Computed values

amorphous SiO2 with 4.1 OH per nm², carrying the product of O-H* + MoOF4 → O-MoOF3* + HF, reaction MoOF3* + H2 → MoHOF2* + HF, 1.45 nm² cell by r2SCAN+rVV10 (remark: not checked against measurements; one patch of a glass that a learned potential made; the slab has a lower form) -> surface reaction barrier starting from the adsorbed state 1.71 eV, ΔE‡ relative to the separated reactants 1.61 eV, ΔE, separated reactants → adsorbed products 1.19 eV, ΔE, separated reactants → separated products 1.40 eV, energy required to desorb the gaseous product 0.21 eV
adsorbed Ag cluster of size n = 5 on Pt(111), most stable cluster geometry obtained, surface reaction not included by r2SCAN+rVV10 (remark: this method missed its lab check; the program warned about an electronic state) -> E_b/n relative to isolated adatoms (positive = attractive) 0.14 eV, single-atom removal energy, referenced to an isolated adatom on the surface 0.25 eV, formation energy per atom with respect to bulk metal -0.03 eV, energy released per atom on forming the adsorbed cluster from free gas-phase atoms (positive if exothermic) 3.20 eV, splitting energy into 3-atom + 2-atom adsorbed clusters 0.41 eV
bare NiO(100), reaction Ni(HCOO)* + HCOOH(g) → Ni(HCOO)2* + H* (on O) at a top Ni atom (originally bonded to 5 O), 1.38 nm² cell by RPBE//r2SCAN+rVV10 (remark: not checked against measurements) -> reaction energy for uptake of the ligand 0.05 eV
low-density amorphous InGaZnO4 (4.75 g/cm³), Zn atom (bonded to 4 O at 1.92 to 2.10 Å), defect-free quenched configuration #3 by r2SCAN (remark: such values missed their lab check; a learned potential made the glass) -> ⁶⁷Zn quadrupole coupling C_Q (eQV_zz/h) 21.7 MHz, quadrupole asymmetry parameter η 0.33
chlorinated m-HfO2(-111), Cl areal density 9.2 × 10¹⁴ cm⁻², reaction Hf* + 4 Cl* + CH3OH(g) → Hf vacancy + HfCl3(OCH3)(g) + HCl(g) at a top Hf atom (originally bonded to 4 O and 3 Cl), 1.31 nm² surface cell by rev-vdW-DF2//r2SCAN+rVV10 (remark: r2SCAN+rVV10 missed its lab check on which materials etch; includes the strain of a crowded layer; may include a rearrangement of the surface) -> overall reaction energy per atom removed 0.80 eV
MgO [Fm-3m], interstitial Ni, neutral by PBEsol (partly with r2SCAN force constants) + T-matrix and Boltzmann transport (remark: the same calculation in r2SCAN missed its lab check; rough, as an atom is too loosely held to be harmonic) -> lattice thermal conductivity κ_L (300 K, 1e17 defects/cm³) 54.2 W/(m·K), κ_lat(300 K) at a defect concentration of 1×10¹⁸ cm⁻³ 53.5 W/(m·K), 300 K lattice thermal conductivity at a defect density of 1E19 cm-3 48.7 W/(m·K), κ_L at 300 K with 1 × 10²⁰ defects/cm³ 29.5 W/(m·K), κ_ph (T = 300 K, n_def = 1 × 10²¹ cm⁻³) 8.00 W/(m·K)
mono-H-terminated Si(111), one H per top-layer Si, etch step (*Si)SiH2(OH) + HF(g) + H2O(g) → *SiH + H2O(g) + SiH2F(OH)(g) (HF breaking the last Si-Si back bond, with H2O as the proton's relay), 1.15 nm² surface cell by transition-state theory on ωB97M-V//r2SCAN+rVV10 (remark: r2SCAN+rVV10 missed its lab check on barriers) -> log10 k (k in s⁻¹) at 25 °C, starting from the adsorbed state -12.2, log10 k (k in s⁻¹) at 250 °C, starting from the adsorbed state -2.4, log10 k (k in s⁻¹) at 600 °C, starting from the adsorbed state 2.7
SiF4/Ru(0001) adsorption system by rev-vdW-DF2 (remark: this method missed its lab check) -> adsorption energy E_ads (negative = bound) -0.21 eV, ΔE_f (vs. HF(g), SiH4(g), H2(g)) -5.36 eV